Computed values

crystal & system & method & remark & log10 of the relative uptake rate on Mo(110) versus SiO$_2$ at 150 °C & log10 of the relative uptake rate on Mo(110) versus SiO$_2$ at 250 °C & log10 of the relative uptake rate on Mo(110) versus SiO$_2$ at 350 °C \\
\hline
bare Mo(110) surface relative to amorphous SiO$_2$ with 4.1 OH nm⁻² & initial uptake of Mo(CO)6 after the inhibitor C6H6 (100 Pa; a layer with a one-molecule gap in each cell wherever it stays), at 10 Pa precursor & transition-state theory on r2SCAN+rVV10 (no better than guessing on published processes) & this method missed its lab check on sticking probabilities; first steps on ideal surfaces, not a film's selectivity; one patch of a glass that a learned potential made; the slab has a lower form; this approach missed its lab check on selectivity; uptake on Mo(110) may be too high & 9.9 & 8.8 & 8.1 \\